Pd(111) on a Li2O(110) substrate / r2SCAN+rVV10 / interlayer distance at the interface 2.28 Å
Ge0.8125Si0.1875/Sn0.03125Ge0.96875 heterojunction, pseudomorphic on Ge(001) / HSE06 + SOC / Ec(Ge0.96875Sn0.03125) - Ec(Si0.1875Ge0.8125) -0.025 eV / Ev(Si0.1875Ge0.8125) - Ev(Ge0.96875Sn0.03125) -0.185 eV / calculated energy gap of Ge0.8125Si0.1875 0.824 eV / calculated energy gap of Sn0.03125Ge0.96875 0.614 eV
Ti3SiC2 on a Cd2SeTe(001) substrate / r2SCAN with HSE06 band edges (remark: this method failed a lab check: a barrier's change between two contacts on one III–V crystal; this method failed a lab check: a barrier's change between two nitrides or other such compounds on Si or Ge) / electron injection barrier -0.32 eV / hole injection barrier 1.41 eV
NbRh3 on CdZnTe2(110) / r2SCAN meta-GGA / energy per unit interface area 1.12 J m-2
ZrC(100) (Fm-3m)/LaP(100) (Fm-3m) contact / r2SCAN+rVV10 with HSE06 band edges (remark: this method failed a lab check: a barrier's change between two metals on one substrate) / electron injection barrier -0.22 eV / hole injection barrier 0.30 eV
Ni(111) (Fm-3m)/ZnSe2(110) (Pa-3) contact / r2SCAN+rVV10 with HSE06 band edges (remark: this method failed a lab check: a barrier's change between two metals on one substrate) / electron injection barrier 1.31 eV / hole injection barrier 0.34 eV
C(110) (Fd-3m)/Sr3SiO(100) (Pnma) junction / r2SCAN+rVV10 / shortest interatomic distance across the interface 2.70 Å
amorphous ScTaO4–MoS2 monolayer interface / r2SCAN meta-GGA (remark: a learned potential made the glass; this method failed its lab check) / insulator mass density ρ 5.611 g/cm³ / insulator ε∞ 3.879
Ti3Ge(110) (I-4)/PtCoO2(0001) (R-3m) junction / r2SCAN+rVV10 / interface separation energy 6.34 J m-2 / shortest interatomic distance across the interface 2.48 Å / work function difference (Ti3Ge minus PtCoO2) -1.71 eV
YSe on a 4H-SiC(000-1) substrate / r2SCAN meta-GGA / energy per unit interface area 1.76 J m-2
F-43m AlAs(110) on Cmcm Ca3VN3(001) / r2SCAN+rVV10 with HSE06 band edges / Ev(AlAs) - Ev(Ca3VN3) 0.16 eV / Ec(AlAs) - Ec(Ca3VN3) 0.24 eV
InSe(0001) (P-6m2) on top of AgCuS(100) (Cmcm) / r2SCAN+rVV10 with HSE06 band edges / Ev(InSe) - Ev(AgCuS) -0.44 eV / Ec(InSe) - Ec(AgCuS) -0.47 eV
PtSe2 monolayer/HfTe2 interface / r2SCAN+rVV10 with HSE06 band edges (remark: this method failed a lab check: a barrier's change between two contacts, against spectra) / electron injection barrier 0.794 eV / hole injection barrier 0.947 eV
monolayer PdSe2 on RhTe2 / r2SCAN+rVV10 with HSE06 band edges (remark: this method failed a lab check: a barrier's change between two contacts, against spectra) / electron injection barrier 1.218 eV / hole injection barrier 1.027 eV
Ba3Re on amorphous ZrO2 / r2SCAN with HSE06 band edges (remark: a learned potential made the glass; doubtful) / hole injection barrier 4.344 eV
Fe on c-BN(110) / r2SCAN with HSE06 band edges (remark: this method failed its lab check) / electron injection barrier 2.85 eV / hole injection barrier 2.93 eV
R-3c LaCuO3(01-12) on C2/m CuAl(10-1) / r2SCAN+rVV10 / interface separation energy 6.20 J m-2 / shortest interatomic distance across the interface 1.70 Å / work function difference (LaCuO3 minus CuAl) 2.05 eV
B13C2(0001) (R-3m)/K2SiF6(111) (Fm-3m) junction / r2SCAN+rVV10 (remark: this method failed a lab check: work of separation) / interface separation energy 0.28 J m-2
Pt2Si(112) (I4/mmm)/GdScO3(100) (Pnma) junction / r2SCAN+rVV10 (remark: this method failed a lab check: work of separation) / interface separation energy 1.66 J m-2
Ge(001)/NiGe(010) heterointerface with Sn atoms occupying Ge sites, 1.55×10¹⁴ atoms/cm² / r2SCAN meta-GGA (remark: the Fermi level reaches a band edge; an idealized interface; this method failed its lab check) / electron Schottky barrier height shift, doped minus undoped -0.02 eV
NiSb2 on a diamond(110) substrate / r2SCAN meta-GGA / energy per unit interface area 4.28 J m-2
TiS on ZnO(000-1) / r2SCAN with HSE06 band edges (remark: this method failed its lab check) / electron injection barrier -0.44 eV / hole injection barrier 2.94 eV
amorphous P2Zr2O9 on Si / r2SCAN meta-GGA (remark: a learned potential made the glass; this method failed its lab check) / insulator mass density ρ 3.295 g/cm³ / insulator ε∞ 2.894
In(101) on LiF(001) (rock salt structure) / r2SCAN+rVV10 (remark: this method failed a lab check: a work of adhesion's change between two substrates) / work of interfacial separation per unit area 0.29 J m-2 / work of adhesion (capped at twice the metal surface energy) 0.29 J m-2 / contact angle (CA) 116 degrees
crystalline Ti3AlN4 on an amorphous ZrO2 substrate, with 2 interfacial O atoms per nm² / r2SCAN meta-GGA (remark: a learned potential made the glass) / work function of the separated electrode 4.523 eV / rigid work of separation 3.870 J m-2
Pd(111) on a SrO(001) substrate / r2SCAN+rVV10 / interlayer distance at the interface 2.53 Å
Ac(100) (Fm-3m)/CuScO2(11-20) (P6_3/mmc) junction / r2SCAN+rVV10 / shortest interatomic distance across the interface 2.38 Å / interfacial dipole shift 0.14 eV
TiSi2(111) (Fddd)/Pt2Si(100) (I4/mmm) junction / r2SCAN+rVV10 / interface separation energy 2.98 J m-2 / shortest interatomic distance across the interface 2.34 Å / work function difference (TiSi2 minus Pt2Si) -0.73 eV
PdAs2(100) (Pa-3)/Cu2CdSiTe4(001) (I-42m) contact / r2SCAN+rVV10 with HSE06 band edges (remark: this method failed a lab check: a barrier's change between two metals on one substrate) / electron injection barrier 0.81 eV / hole injection barrier 0.33 eV
Ir(001) on a MgO(001) substrate / r2SCAN+rVV10 / interlayer distance at the interface 2.42 Å
ScSe on an AlGaN2(0001) substrate / r2SCAN meta-GGA / energy per unit interface area -0.38 J m-2
C substituting for As at the Pd(001)/GaAs(001) interface, 1.56×10¹⁴ atoms/cm² / r2SCAN meta-GGA (remark: an idealized interface; this method failed its lab check on Si and Ge) / electron Schottky barrier height shift, doped minus undoped 0.16 eV